| Compound | Space group | Case | Theory | Remark | Result |
|---|---|---|---|---|---|
| wurtzite AlSb | P63mc | Ti on Al's site | r2SCAN+rVV10 with HSE06 band edges | - | transition level above valence band (+1/0) 0.32 eV; transition level below conduction band (+1/0) 1.32 eV; transition level above valence band (0/-1) 0.94 eV; transition level below conduction band (0/-1) 0.70 eV |
| VNiP | Pnma | Se at infinite dilution | r2SCAN | it replaces P; with a chemical potential of -1.81 eV for the replaced atom | heat of solution from its element 0.06 eV |
| C₁₀H₈N₆Se₂Zn | Cmce | vacancy on the H sublattice, 16g (0.11, 0.18, 0.06) | r2SCAN+rVV10 with HSE06 band edges | - | transition level above valence band (0/-1) 1.81 eV; transition level below conduction band (0/-1) 1.22 eV |
| Ba₂SrO₃ | Immm | substitutional F impurity at the O site, 4j, frac. coords. 0.5 0 0.15 | r2SCAN with HSE06 band edges | further charges may be stable | transition level above valence band (+1/0) 3.54 eV; transition level below conduction band (+1/0) 0.00 eV |
| hexagonal GaN | - | defect pair of a substitutional Al impurity at the Ga site and a native Ga interstitial | HSE06 | Al_Ga–Ga_i(+3) has rearranged away from the named sites | metastable transition level above valence band (+3/+2) 2.48 eV; metastable transition level below conduction band (+3/+2) 0.72 eV |
| Ca₆AuN | C2/m | - | r2SCAN+rVV10 | - | magnetisation 0.025 T; spin polarisation at Fermi level 11 % |
| (1 0 1)-oriented Sc₃Ag₄ surface | I4/mmm | terminated by Ag over Sc | r2SCAN | - | work function 3.58 eV |
| (1 1 0)-oriented Y₂(CN₂)₃ surface | C2/m | terminated by CN₂ over Y, from the bulk band edges | r2SCAN | - | electron affinity 3.14 eV |
| Y₀.₁₂₅La₀.₈₇₅VO₄ | I4₁/amd | randomly mixed alloy | HSE06 | - | gaps to the conduction edge at other points (near k = (0, 0, 0.19)) 4.70 eV |
| Na₆MgS₄ | P6₃mc | substitutional vanadium impurity at the Mg site | DD-RSH-CAM | - | transition level above valence band (+2/+1) 0.58 eV; transition level below conduction band (+2/+1) 4.27 eV; transition level above valence band (+1/0) 2.54 eV; transition level below conduction band (+1/0) 2.32 eV |
| In₂Ta₃Se₆ | P6̄m2 | - | r2SCAN+rVV10 | - | volume 22.5 Å³/atom |
| CsCdAsSe₃ | P2₁/c | substitutional F impurity at the Se site, site 4e, (x, y, z) = (0.21, 0.11, 0.47), μ limit with the lowest defect E_form | r2SCAN+rVV10 with HSE06 band edges | further charges may be stable | formation energy with Fermi level in mid gap 1.45 eV |